TeSe2 (space group C2, #5) was studied in r2SCAN+rVV10, where its binding energy of a hydrogen-like donor equals 5.5 meV, its orbital radius of a hydrogen-like donor equals 66.8 Å and its static permittivity that screens a point charge equals 19.5.

Mg5Zn4O9 (space group P-3m1) was studied in r2SCAN meta-GGA, where its binding energy of a hydrogen-like donor equals 26.25 meV, its orbital radius of a hydrogen-like donor equals 18.2 Å and its static permittivity that screens a point charge equals 14.9.

KTbS2 (space group R-3m, #166) was studied in r2SCAN meta-GGA, where its binding energy of a hydrogen-like donor equals 100.32 meV, its orbital radius of a hydrogen-like donor equals 6.7 Å and its static permittivity that screens a point charge equals 11.1.

CaCdS2 (space group R-3m, #166) was studied in r2SCAN+rVV10, where its binding energy of a hydrogen-like donor equals 15.0 meV, its orbital radius of a hydrogen-like donor equals 29.9 Å and its static permittivity that screens a point charge equals 15.9.

Within r2SCAN+rVV10, Cd3Zn2TeSe4 (space group Imm2, #44) is found to have a binding energy of a hydrogen-like donor of 13.7 meV, an orbital radius of a hydrogen-like donor of 51.3 Å and a static permittivity that screens a point charge of 10.2.

Within r2SCAN meta-GGA, LiAgCdGeS4 (space group I-4, #82) is found to have a binding energy of a hydrogen-like donor of 55.4 meV, an orbital radius of a hydrogen-like donor of 15.6 Å and a static permittivity that screens a point charge of 8.4.

Ho3Sc2Ga3O12 (space group Ia-3d) was studied in r2SCAN meta-GGA, where its binding energy of a hydrogen-like donor equals 33.95 meV, its orbital radius of a hydrogen-like donor equals 14.0 Å and its static permittivity that screens a point charge equals 15.1.

Within r2SCAN meta-GGA, MgInGaS4 (space group P4122, #91) is found to have a binding energy of a hydrogen-like donor of 16.5 meV, an orbital radius of a hydrogen-like donor of 34.2 Å and a static permittivity that screens a point charge of 12.8.